Computed values

With r2SCAN+rVV10, we obtain for Mg$_3$CdSe$_4$(110) surface [P-43m] a CBM depth below vacuum (semi-local functional) of 3.88 eV and an IE (semilocal DFT) of 6.48 eV.
Calculations on Tm$_2$Ni$_2$In(010) surface [Cmmm] with the study of adsorption in the RPA (on RPBE's orbitals and structures) yield a RPA site-preference energy of CO (top minus best other site) of 0.42 eV.
With a search for hops corrected in HSE06 (with a learned potential, which alone relaxed some or all structures), we obtain for ZrGe$_2$O$_6$ [P-31m] (ion: H, by: interstitial, directions: 1) a hydrogen interstitial migration energy along the most favorable pathway (HSE06) of 1.41 eV.
With r²SCAN, we obtain for the (0001) surface of Ge3As2Te6 [R-3m] an ionization energy of 4.60 eV.